Calculated properties

crystal; system; theory; remark; result
pristine W(110); "reaction MoCl5 → MoCl4* + Cl* at a full inhibitor layer of benzaldehyde (bound by benzaldehyde → C7H5O* + ½ H2; 2.0 per nm²), 1.48 nm² supercell"; rev-vdW-DF2//r2SCAN+rVV10; "not checked against measurements; other bonds change too; the inhibitors move aside, over an unknown barrier"; adsorbed-product state energy with respect to the isolated reactants -0.78 eV
Mo(110) with its terrace covered by 0.9 F per nm²; etch step *MoO + *F → MoOF(g) (the Mo is an adatom, and takes F from the terrace), 1.12 nm² surface cell; rev-vdW-DF2//r2SCAN+rVV10; "not checked against measurements; the open-shell product is less sure"; "ΔE_rxn including desorption of the products 5.06 eV; reaction energy of the product desorption step 5.43 eV; desorption energy of the gaseous product relative to its most stable adsorbed state found 5.60 eV"
the reaction N2O* → N2* + O* on Ru(0001) precovered with 1.9 (EtCp) per nm²; 1.59 nm² cell; rev-vdW-DF2; not checked against measurements; ΔrE for separately adsorbed species -2.48 eV
the reaction Ta(CH3)3Cl2* + Al(CH3)2* → Ta(CH3)3Cl* + Al(CH3)2Cl* on Al-terminated Al3Ta(110); -; r2SCAN+rVV10//rev-vdW-DF2; "this method puts whole depositions too far uphill; an adsorbed state has a lower form, perhaps behind a barrier"; ΔrE for separately adsorbed species -2.38 eV